Simulation summary

HSE06 gives a beryllium-for-hafnium substitution in monoclinic hafnium(IV) oxide (space group P2_1/c, monoclinic) (total magnetic moment 0 μB for q = 0 and 1 μB for q = -1, metastable configuration at q = -1) (remark: it has rearranged away from the named sites; the same atoms are lower as another defect; one charge is never the lowest (negative U); one vibration describes it poorly; from an extrapolated curve; such values missed their lab check) a Huang–Rhys factor on the q = 0 potential energy surface, starting from the q = -1 structure of 34. r²SCAN predicts that a phosphorus-for-oxygen substitution in α-quartz silicon(IV) oxide (space group P3_221, trigonal) (total magnetic moment 1 μB for q = +2 and 2 μB for q = +1, metastable configuration at q = +2) (remark: it has rearranged away from the named sites; the spin is unsure; a lower electronic state was found; one vibration describes it poorly; from an extrapolated curve; such values missed their lab check) has a Huang–Rhys factor on the q = +2 potential energy surface, starting from the q = +1 structure of 48.